* nitrogen substituting for oxygen in amorphous indium gallium zinc oxide (In:Ga:Zn = 4:2:3), at an O site originally bonded to Ga at 1.85 Å, In at 2.09 Å, In at 2.14 Å, Fermi level at the conduction band minimum, against ½N2 and ½O2: DD-PBE0 (remark: a learned potential made the glass; not checked against measurements, and a related check on crystals missed; one site in one model; includes a lasting rearrangement of the glass) energy of formation for charge state -1 3.91 eV
* CHCHC adsorbed on Ru(0001): optB88-vdW//rev-vdW-DF2 (remark: the same calculation in rev-vdW-DF2 missed its lab check) ΔEf [CH4(g)/H2(g) reference] 2.69 eV